Calculated properties

compound & space group & case & method & result \\
\hline
Sn2Cu3Ag3 & Pmm2 & +1.5% biaxial strain parallel to (001), zero out-of-plane strain & revPBE+D3(BJ) & average DOS within approximately ±0.2 eV of the Fermi level 0.263 states/eV per atom \\
YNbCS & R3m & - & DFT (PBEsol) & average DOS within approximately ±0.2 eV of the Fermi level 0.273 states/eV per atom; average electron speed at the Fermi level 3.437 10⁵ m/s \\
AlCuNb2 & Pmmm & +1% isotropic strain within the (001) plane & DFT (PBEsol) & average DOS within approximately ±0.2 eV of the Fermi level 0.690 states/eV per atom; energy difference ΔE with respect to the unstrained lattice 2.111 meV atom⁻¹; half-trace of the in-plane stress tensor (compression negative) 2.284 GPa \\
PtNiAl3 & P3m1 & - & DFT (PBE) & average DOS within approximately ±0.2 eV of the Fermi level 0.215 states/eV per atom; direction-averaged Drude plasma frequency 5.290 eV; bare in-plane plasma frequency ω_p,ab 5.698 eV; c-axis unscreened plasma energy 4.360 eV; ⟨ρλ⟩ (orientational average) 15.88 10⁻¹⁶ Ω m²; ρλ figure of merit for basal-plane transport 13.63 10⁻¹⁶ Ω m² \\